Computed values

Mo5B4C (space group No. 115) was studied in r2SCAN, where its E_form equals -0.41 eV atom⁻¹.
Within r²SCAN+rVV10, CsSbB6O12 (space group No. 148) is found to have a mean atomic volume of 11.8 Å3/atom.
NH4GeF3 (space group No. 160) was studied in r2SCAN, where its mean atomic volume equals 16.6 Å3/atom.
titanium tritelluride (space group No. 11) was studied in r²SCAN+rVV10, where its width of the spectral range with hyperbolic behavior equals 0.35 eV, its C* (CIE L*C*h) equals 6, its L* colour parameter equals 74, its colour coordinate a* equals -2, its b* component in CIE L*a*b* color space equals -5 and its minimum ħω_p over polarizations equals 0.81 eV.
Ba2CaF6 (space group No. 164) was studied in r2SCAN, where its E_form equals -4.16 eV atom⁻¹.
Within a calculation of effective masses (r²SCAN on HSE06's structure, without spin-orbit coupling), gallium monoselenide (space group No. 58) is found to have an average effective mass of holes of 0.59 m_e, a conduction-band density of states effective mass of 0.58 m_e, a minimum directional electron effective mass of 0.20 m_e, a maximum directional electron effective mass of 0.70 m_e, an energy of the next band above the CBM at the same k-point, relative to the CBM of 0.93 eV and a DOS effective mass md* for holes of 1.04 m_e. When GaSe (phase not stated) is measured, the hole mass is 0.5 m_e (density-of-states, approximate value, p-type, Hall constant) and the electron mass is 0.17 m_e (in the basal plane, direct-gap conduction band minimum).
Within r²SCAN with spin-orbit coupling, KNa2Sb (space group Fm-3m) is found to have an energy gap from the r2SCAN meta-GGA with spin-orbit interaction of 1.27 eV. In experiments on KNa2Sb (Fm-3m), the band gap is 1.0 eV.
Within rev-vdW-DF2, TlPm2I2 (space group No. 166) is found to have a mean atomic volume of 35.2 Å3/atom.